DFT results

Y2AgGa2 in P4/mbm was studied in r²SCAN, where its 4d-projected electron count per Y site in the occupied bands equals 2.1, its Y 4d-band center vs. EF (occupied states) equals -1.74 eV, its 4d-projected electron count per Ag site in the occupied bands equals 9.7, its Ag 4d-band center vs. EF (occupied states) equals -4.92 eV, its 4s-projected electron count per Ga site in the occupied bands equals 1.2 and its Ga 4s-band center vs. EF (occupied states) equals -6.38 eV. Within r²SCAN, YMgAl in No. 194 is found to have a real part of the dielectric function at 633 nm of 2.1 and an ε″(633 nm) of 27. Ca2Zn12Ga5 in No. 166 was studied in r²SCAN, where its imaginary part of the interband dielectric function at 3 eV equals 14 and its imaginary part of the interband dielectric function at 5 eV equals 3.5. PtSnS in No. 29 was studied in r²SCAN, where its electron DOS effective mass equals 0.60 mₑ, its CB effective density of states at room temperature equals 1.2e+19 cm^-3, its gap to the next-higher conduction band equals 0.26 eV, its hole effective mass equals 0.50 mₑ, its valence band DOS mass equals 1.7 mₑ and its effective density of states at the valence band edge at room temperature equals 5.5e+19 cm^-3.